At the r2SCAN+U+rVV10 level, ScCo2RbBr8 (C2/m) shows a net spin moment of 0.00 Bohr magnetons per atom.
According to r2SCAN+U+rVV10, PdCu3Br8 (C2/m) has a net spin moment of 0.00 Bohr magnetons per atom.
At the DFT (r2SCAN) level, Zn3CdRb2F12 (R-3m) shows a net spin moment of 0.11 Bohr magnetons per atom.
At the DFT (r2SCAN) level, Rh4CoTi5 (P4/mmm) shows a net spin moment of 0.20 Bohr magnetons per atom.
At the DFT (r2SCAN) level, Al9Co4Ti11 (Cmmm) shows a net spin moment of 0.00 Bohr magnetons per atom.
At the r2SCAN+U level, Cd2CuCs3F9 (C2/m) shows a net spin moment of 0.00 Bohr magnetons per atom.
According to DFT (r2SCAN), YCoSn (C2/m) has a net spin moment of 0.00 Bohr magnetons per atom.
At the r2SCAN+U level, PuTl2KF6 (P-1) shows a net spin moment of 0.50 Bohr magnetons per atom.
According to r2SCAN+U, ZnFe2P2O8 (C2/c) has a net spin moment of 0.00 Bohr magnetons per atom.
According to r2SCAN+U, Pu2MnLiO8 (Cmmm) has a net spin moment of 0.67 Bohr magnetons per atom.
At the DFT (r2SCAN) level, CuRbCl3 (C2/c) shows a net spin moment of 0.00 Bohr magnetons per atom.
According to DFT (r2SCAN), Cr2MnB2 (P4/mbm) has a net spin moment of 0.00 Bohr magnetons per atom.
At the DFT (r2SCAN) level, Ru3Sr8N8 (C2/m) shows a net spin moment of 0.00 Bohr magnetons per atom.
At the DFT (r2SCAN) level, Co2As (Amm2) shows a net spin moment of 0.00 Bohr magnetons per atom.
At the r2SCAN+rVV10 level, UBrCl2 (Cmcm) shows a net spin moment of 0.00 Bohr magnetons per atom.
At the DFT (r2SCAN) level, Ni2CoCr (I-4m2) shows a net spin moment of 0.15 Bohr magnetons per atom.
According to DFT (r2SCAN), TiTa3Nb6 (P21/m) has a net spin moment of 0.00 Bohr magnetons per atom.
At the DFT (r2SCAN) level, In3Ca7O2 (Cmmm) shows a net spin moment of 0.02 Bohr magnetons per atom.
At the r2SCAN+rVV10 level, GdKRb2Cl6 (Fm-3m) shows a net spin moment of 0.70 Bohr magnetons per atom.
According to r2SCAN+U, FeTl2P2O6 (C2/m) has a net spin moment of 0.00 Bohr magnetons per atom.
At the DFT (r2SCAN) level, Ga2ZnIrSr (P4/mmm) shows a net spin moment of 0.08 Bohr magnetons per atom.
According to r2SCAN+U+rVV10, CrRb4Br6 (P4/mnc) has a net spin moment of 0.36 Bohr magnetons per atom.
According to DFT (r2SCAN), BaRhO3 (R-3m) has a net spin moment of 0.20 Bohr magnetons per atom.
At the DFT (r2SCAN) level, Cu4Ag2F9 (C2/c) shows a net spin moment of 0.20 Bohr magnetons per atom.